| formula | symmetry | system | measured | functional | remark | result |
|---|---|---|---|---|---|---|
| zinc-blende gallium arsenide | F-43m | - | bulk modulus 75 GPa (cubic) | LAK | - | bulk modulus 67 GPa |
| chalcopyrite-type zinc tin antimonide | - | +2.4% biaxial strain in the (001) plane, other dimensions held | - | DFT-PBEsol | - | strain energy 10.75 meV per atom; average in-plane stress (tensile positive) 2.255 GPa |
| SnAl2PbO6 | Imm2 | - | - | DFT-PBE | - | E_f -2.0 eV/atom |
| WNi | Pmm2 | - | - | DFT-PBEsol | - | mass density 15.37 g/cc; mean nearest-neighbour (NN) spacing 2.541 Å; cell length a 2.633 Å; b 3.700 Å; lattice constant c 8.068 Å; average W-site bond length (12 nearest neighbors) 2.670 Å |
| Ga3InP4 | R3m | +0.8% biaxial strain in the (11-20) plane | - | GFN1-xTB (tight binding) | - | atomic volume 23 A^3/atom |
| niobium disulfide | - | isolated sheet, +6% biaxial strain in its plane | - | DFT-PBEsol | without LO-TO splitting | highest optical phonon frequency at Γ 367 cm^-1 |
| Al3P2As | Pmn2_1 | - | - | DFT-PBE | - | theoretical bandgap 1.3 eV |
| SiC4 | R3m | on the lattice of GeC4 | - | DFT-PBE | - | mean nearest-neighbour (NN) spacing 1.653 Å; average Si-site bond length (4 nearest neighbors) 1.842 Å |
| HfBaSi3O9 | P-6c2 | +1.6% biaxial strain in the (0001) plane | - | DFT (r2SCAN) | - | average electron effective mass 0.65 mₑ |
| AlGaN2 | P3m1 | +2% biaxial strain in the (0001) plane | - | HSE06@PBE | - | theoretical bandgap 3.7 eV |
| Sr2HfTiO6 | Amm2 | +3% shear strain between [001] and [100] | - | WC | - | average electron effective mass 1.74 mₑ |
| scandium(III) selenide | Pnma | -1% biaxial strain in the (100) plane | - | PET-OMat-S (machine-learned potential) | - | atomic volume 21 A^3/atom |